DFT results

AlP (F-43m), Cd on Al's site at the Al core of the 30° Shockley partial, Burgers vector 1/6⟨112⟩, line along ⟨110⟩, glide plane (111), core structure: glide set, with its core atoms paired along the line, one defect per 15.5 Å of line / DFT (r2SCAN) / nearest-neighbor distance of Cd in bulk, q = -1: 2.52 Å / net charge on the cadmium atom from Löwdin population analysis, for the bulk defect with total charge -1: 1.32 e